Calculated properties

Within rev-vdW-DF2//r2SCAN+rVV10, the reaction Si2H6(g) → SiH3* + SiH3* (dissociative adsorption) at two neighbouring top atoms (bare Si and bare Si) on 4H-SiC (0001) surface with the remaining sites H-covered (slab model with a 0.98 nm² lateral cell) (remark: not checked against measurements; its electronic state is in doubt) is found to have an E_rxn (product vs. separated reactants) of -2.84 eV.

Within PBEsol ΔSCF on r2SCAN+rVV10 geometries, an N atom (bonded to 2 C and Zr, and to Ru of the surface) of intact adsorbed ZrCp(NMe2)3 on Ru(0001), with a quarter layer of O in hcp hollows (2×2) (coverage 0.99 per nm²) (remark: not checked against measurements) is found to have a core-level N 1s binding-energy shift (relative to N bonded to 2 C and Zr in gaseous ZrCp(NMe2)3, a mean over 3 such atoms, after adding the adsorbate-free surface's work function) of 0.48 eV.

Within rev-vdW-DF2//r2SCAN+rVV10, the removal of one surface atom as IrBr3(g) on Br adsorbed on clean Ir(100), coverage 3.4 nm⁻² (periodic surface cell, 1.18 nm² in area) (remark: not checked against measurements; an upper bound) is found to have a removal energy at the easiest site found, with any ligands taken from the surface of 8.04 eV.

atomic H adsorbed on Ni/Si-terminated NiSi(111) precovered with 2.6 PF3 per nm² (1.16 nm² cell) was studied in rev-vdW-DF2, where its net atoms-in-molecules (AIM) charge of the adsorbate equals -0.63 e, its work function change upon adsorption, ΔΦ equals -0.01 eV and its upper end of the adsorbate's harmonic vibrational spectrum equals 2031 1/cm.

Within r2SCAN with half a core hole, an O atom (neighbours In at 2.08 Å (which has 5 O), In at 2.16 Å (6 O), In at 2.17 Å (5 O)) in underdense amorphous InGaZnO4 of density 4.75 g/cm³ (defect-free, melt-quenched sample 5, broadened by 1 eV, energy scale aligned to the experimental peak of ZnO) (remark: not checked against measurements; a learned potential made the glass) is found to have a X-ray absorption cross-section σ at O K-edge peak 1 of 2 of 0.99 Mb and an O K-edge XAS intensity at the top of peak 2 of 2 (as a cross section) of 0.78 Mb.

Within r2SCAN+rVV10, tetragonal (P42/nmc) Hf0.5Zr0.5O2 co-doped with 12.5 at.% Y and 6.25 at.% Mo (cation basis) (zero pressure, one Hf13Zr13Y4Mo2O64 SQS) (remark: the tetragonal cell is distorted, and is tetragonal only on average) is found to have an average transverse effective charge Z*T of Y of 4.00 e, an average transverse effective charge Z*T of Hf of 5.34 e, an average transverse effective charge Z*T of Zr of 5.44 e, an average transverse effective charge Z*T of Mo of 6.05 e and an average transverse effective charge Z*T of O of -2.63 e.

an As vacancy near the interface of pseudomorphic In0.5Al0.5As on In0.5Ga0.5As(001) (2.2 Å into the In0.5Al0.5As from interface 1, at a site bonded to 2 Al + 2 In) was studied in HSE06 (remark: one site in one model), where its net magnetic moment (spin only) in charge state +2 equals 1 Bohr magnetons, its d_min(In–In) across the vacancy, q = +2 equals 3.95 Å and its largest atomic Hirshfeld spin population, on In, charge state +2 equals 0.24 Bohr magnetons.

An O atom (bonded to 3 Ga at 1.84 to 1.89 Å) (the highest in coupling of 4 such) in Ga2O3 (amorphous) (sample 5, generated by quenching, no defect introduced) was studied in HSE06 on r2SCAN geometries (remark: such values missed their lab check; a learned potential made the glass), where its oxygen-17 quadrupolar coupling C_Q equals 6.24 MHz.

Within rev-vdW-DF2, SiH3SiHSiH3 adsorbed on Si-terminated PtSi(011) (axes b < a < c) precovered with 3.8 CH3 per nm² (slab area 1.58 × 10⁻¹⁴ cm² per cell) (remark: this method missed its lab check on clean surfaces) is found to have a formation energy relative to SiH4(g) and H2(g) of -1.07 eV and a change in adsorbate binding energy from the clean surface (positive = weakened, negative = strengthened) of 0.09 eV.

the reaction Zr(MeCp)2* → Zr(MeCp)* + (MeCp)* on Si-terminated ZrSi2(021) (axes c < a < b) was studied in harmonic transition-state theory on RPBE//rev-vdW-DF2 (remark: DFT didn't follow the whole path), where its base-10 logarithm of the forward reaction rate constant in s⁻¹ at 200 °C equals 1.0, its base-10 logarithm of the forward reaction rate constant in s⁻¹ at 300 °C equals 3.1, its base-10 logarithm of the forward reaction rate constant in s⁻¹ at 400 °C equals 4.6 and its log10 of the reverse rate constant in s⁻¹ at 300 °C, per site at unit coverages equals 0.0.

a nitrogen dangling bond with three Al neighbours plus an added F atom, near the interface of an Al2O3 on Al0.25Ga0.75N(0001) stack (1.3 Å deep in Al0.25Ga0.75N, interface 2, N-face (000-1) Al0.25Ga0.75N/Al2O3) was studied in TASK (remark: one site in one model; a lower structure may be missing; the passivant doesn't stay bonded at the defect; the defect moves or rebonds away from this site; the same calculation in HSE06 missed its lab check), where its Fermi level position above the Al0.25Ga0.75N VBM where the stable charge state changes between 0 and -1 equals 0.66 eV and its Fermi level position above the Al0.25Ga0.75N VBM where the stable charge state changes between -1 and -2 equals 1.42 eV.

Mn on Ga's site next to Sc on Ga's site in wurtzite GaN (P63mc) (charge 0, spin 2, about Cs symmetry, nucleus: Sc with 4 N at 2.05 to 2.09 Å, part of the defect, 3.17 Å from the atom with the most spin) was studied in HSE06 (remark: transition-metal guests' couplings missed their lab check), where its a_iso(⁴⁵Sc) equals 0.69 MHz and its anisotropic hyperfine constant b of ⁴⁵Sc (A∥ = a + 2b) equals 0.57 MHz.

Within LDA, tetragonal (P42/nmc) HfO2 co-doped with 3.12 at.% Ba and 3.12 at.% W (cation basis) (zero pressure, one Hf30BaWO64 SQS) (remark: not checked against measurements; the tetragonal cell is distorted, and is tetragonal only on average) is found to have a tr(ε∞)/3 of 5.27.

Within HSE06 on r2SCAN+rVV10 geometries, α-PbO2-type TiO2 with 2 W for Ti and 1 Ti vacancy in 16 formula units (lowest arrangement found, stress-free, space group C2) (remark: not checked against measurements; the α-PbO2-type cell's phonons weren't tested) is found to have a computed energy gap of 3.95 eV.

Within PBEsol on HSE06 geometries, F on O's site next to Sr on La's site in hexagonal La2O3 (P-3m1) (charge +1, spin 1/2, on the O site with 6 La at a mean 2.73 Å, about C1 symmetry) (remark: a lower, rearranged state exists) is found to have a total spin-up minus spin-down population of the F atoms of 0.00 electrons, a total spin-up minus spin-down population of the La atoms of -0.01 electrons, a total spin-up minus spin-down population of the O atoms of 1.01 electrons and a total spin-up minus spin-down population of the Sr atoms of 0.00 electrons.

an MFM capacitor at V = 0 (film: Pca21 ZrO2 (001), both electrodes: TiN (111) with N termination) (abrupt-interface monodomain model, film of 8 cation planes numbered in the direction P points, TiN (rock salt) epitaxially strained to the film, P vs. cubic fluorite) was studied in r2SCAN+rVV10 (remark: not checked against measurements; an electrode reconstructed), where its N(EF) in cation plane 1 equals 0.00019 per eV per cation, its N(EF) in cation plane 2 equals 8.5e-06 per eV per cation, its N(EF) in cation plane 3 equals 7.9e-07 per eV per cation, its N(EF) in cation plane 4 equals 2.7e-07 per eV per cation, its N(EF) in cation plane 5 equals 1.9e-06 per eV per cation and its N(EF) in cation plane 6 equals 1.9e-05 per eV per cation.